{"formula": "Ca2CuFeO3S(100) slab", "sg": "#129", "case": "7.5 Å thick layer", "xc": "PBEsol", "net magnetic moment [μB/atom]": 0.54}
{"formula": "Ti2Mo3(11-20) slab", "sg": "#166", "case": "11.0 Å thick layer", "xc": "BEEF-vdW", "remark": "doubtful: it includes the strain energy of another functional's geometry", "surface energy [J/m2]": 2.44}
{"formula": "Zn2GaPN4", "sg": "#31", "xc": "MGGAC", "hole mass (harmonic mean over directions) [m_e]": 1.124}
{"formula": "Pt3S2Se2Te2", "sg": "#12", "case": "Pt(i)⁰, periodic cell with 27 atoms", "xc": "HSE06+D3(BJ)", "density of states within about 0.4 eV of the Fermi level [states/eV per atom]": 0.185}
{"formula": "CaZnGe(11-20) slab", "sg": "#187", "case": "4.2 Å thick layer", "xc": "LDA", "theoretical band gap [eV]": 0.00}
{"formula": "Ni3GeSi2", "sg": "P21/m", "case": "neutral Ge-on-Ni antisite (next to 1 Ge, 4 Ni and 5 Si), 24-atom cell", "xc": "LDA", "density of states within about 0.4 eV of the Fermi level [states/eV per atom]": 0.431}
{"formula": "Ca3UO6", "sg": "R-3", "case": "Cu substituting for Ca, 1 in 12", "xc": "PBEsol", "lattice constant a [Å]": 9.570, "lattice constant c [Å]": 11.31, "change in volume per atom [%]": -0.741}
{"formula": "CoNiGe(10-10) slab", "sg": "#189", "case": "11.4 Å thick layer", "xc": "r2SCAN", "surface energy [J/m2]": 1.40}
{"formula": "Mo2PtC(10-10) slab", "sg": "#164", "case": "7.5 Å thick layer", "xc": "r2SCAN", "surface energy [J/m2]": 2.13}
{"formula": "Zn2Si3O8", "sg": "C2/m", "case": "Cd substituting for Zn, 1 in 6", "xc": "r2SCAN", "substitution energy [eV]": 1.62}
{"formula": "CaH2PbO2Br2", "sg": "#8", "xc": "PBEsol", "volume [Å³/atom]": 17.7}
{"formula": "Nb3Si2", "sg": "P4/mbm", "case": "(101) surface, 6.2 Å film", "xc": "PBEsol", "surface energy [J/m2]": 2.75}
{"formula": "IrAl3(001) slab", "sg": "#63", "case": "8.4 Å thick layer", "xc": "PBEsol", "density of states within about 0.2 eV of the Fermi level [states/eV per atom]": 0.421}
{"formula": "MgAuIn", "sg": "F-43m", "xc": "r2SCAN", "lattice constant a [Å]": 6.455}
{"formula": "PdSnSe4", "sg": "#12", "case": "Va(Se)⁰ (next to 1 Pd and 2 Sn), 36-atom cell, chemical potentials of the pure elements", "xc": "HSE06+D3(BJ)", "remark": "doubtful: it includes the strain energy of another functional's geometry", "formation energy [eV]": 1.57}
{"formula": "NbVO5", "sg": "#62", "case": "Mg(V), 1/4 substitution", "xc": "r2SCAN", "theoretical widest gap near the Fermi level [eV]": 1.620, "theoretical gap between filled and empty levels [eV]": 0.201}
{"formula": "ordered BaCu2Te0.25Se1.75", "sg": "#6", "xc": "r2SCAN", "hole mass (harmonic mean over directions) [m_e]": 0.430}
{"formula": "Rh4Ni3PtGe4", "sg": "#215", "xc": "r2SCAN", "transverse speed of sound in a polycrystal [km/s]": 2.408, "elastic Debye temperature [K]": 329.0}
{"formula": "Pb2CdS3", "sg": "#164", "case": "Va(Cd)⁰, 24-atom cell, chemical potentials of the pure elements", "xc": "vdW-DF-cx", "remark": "doubtful: it includes the strain energy of another functional's geometry", "formation energy [eV]": 2.46}
{"formula": "Ta4CN", "sg": "C2/m", "case": "(010) surface, 4.6 Å film", "xc": "r2SCAN", "mean distance to the nearest neighbour [Å]": 2.086, "distance between the film's outermost nuclei [Å]": 3.071, "shortest distance between two atoms [Å]": 2.022}
{"formula": "Y2Sc2In2O", "sg": "I4/mmm", "xc": "MACE-MPA-0 (machine-learned potential)", "bulk modulus [GPa]": 64}
{"formula": "Ta3Sn", "sg": "#223", "case": "La(Ta), 1/24 substitution", "xc": "PBEsol", "density of states within about 0.4 eV of the Fermi level [states/eV per atom]": 0.952}
{"formula": "LaAgSeTe", "sg": "R-3m", "case": "neutral Se interstitial, 32-atom cell, from the pure elements", "xc": "LDA", "remark": "doubtful: it includes the strain energy of another functional's geometry", "formation energy [eV]": -0.15}
{"formula": "1T-ZrTe2", "sg": "P-3m1", "case": "V substituting for Zr, 1 in 9", "xc": "optB88-vdW", "density of states within about 0.4 eV of the Fermi level [states/eV per atom]": 0.367, "spin polarisation near the Fermi level [%]": 26.10, "net spin moment of the cell [μB]": 1.788, "largest spin moment on one atom [μB]": 1.846}